- Sr2Cu2Zn in Immm: r2SCAN meta-GGA plasma energy ħω_p along a 5.1 eV, plasma energy ħω_p in the b direction 3.9 eV, ω_p (E ∥ c) 3.0 eV
- SrY2Se3 in #164: r2SCAN meta-GGA plasma energy ħω_p along a 3.6 eV, ω_p (E ∥ c) 1.6 eV
- InBi in #129: r2SCAN meta-GGA plasma energy ħω_p along a 3.5 eV, ω_p (E ∥ c) 2.7 eV
- In4Sb3Se in #121: PBEsol with spin–orbit coupling plasma frequency 2.9 eV, root-mean-square Fermi velocity 0.66 ×10⁶ m/s, total density of states at E_F (spin up + spin down) 0.26 per eV per atom, EPC constant λ 0.38, transport EPC parameter 0.38, λ_tr-weighted median phonon energy 4.9 meV
- half-Heusler MgCuSn: r2SCAN meta-GGA plasma frequency 7.1 eV, root-mean-square Fermi velocity 1.08 ×10⁶ m/s, ħω_ln 16 meV, Allen–Dynes root-mean-square phonon frequency ω_2 19 meV, electron-phonon coupling constant λ times mean square phonon energy 98 meV², median phonon energy weighted by α²F(ω)/ω 17 meV
- Y3HfN4 in #65: PBEsol with spin–orbit coupling plasma energy ħω_p along a 5.0 eV, plasma energy ħω_p in the b direction 4.8 eV, ω_p (E ∥ c) 5.0 eV
- HfCu2P2 in P-3m1: PBEsol with spin–orbit coupling plasma frequency 2.9 eV, root-mean-square Fermi velocity 0.63 ×10⁶ m/s, total density of states at E_F (spin up + spin down) 0.12 per eV per atom, EPC constant λ 0.14, transport EPC parameter 0.16, λ_tr-weighted median phonon energy 16 meV
- AlB2 in #191: r2SCAN meta-GGA plasma frequency 9.2 eV, root-mean-square Fermi velocity 1.53 ×10⁶ m/s, total density of states at E_F (spin up + spin down) 0.12 per eV per atom, EPC constant λ 0.48, transport EPC parameter 0.46, λ_tr-weighted median phonon energy 55 meV